Simulation summary

At the r²SCAN-D4/SMD//B3LYP-D4 level, the reaction of OH⁻ with the SiGe oxide model cluster Ge(OH)$_3$-OSiH$_3$ in water that breaks the Ge–O bond (6 additional explicit water molecules, 1 M etchant, associative mechanism) (remark: this method missed its lab check) shows a ΔG‡(25 °C, largest rise from reactants or any earlier minimum) of 29.8 kJ mol⁻¹ and a log₁₀(k$_{TST}$/s⁻¹) per bond (25 °C, [etchant] = 1 M) of 7.6.
At the PBE0-D3(BJ)/SMD//B3LYP-D4 level, the aqueous cleavage of the Si-O bond of Si(OH)2F-OH by acid hydrolysis with H3O⁺ (3 further explicit waters, etchant at 1 mol/L, associative path) (remark: this method missed its lab check; probably too high, as the hydronium must stay beside the bond) shows a ΔG‡(25 °C, largest rise from reactants or any earlier minimum) of 64.3 kJ mol⁻¹ and a log₁₀(k$_{TST}$/s⁻¹) per bond (25 °C, [etchant] = 1 M) of 1.5.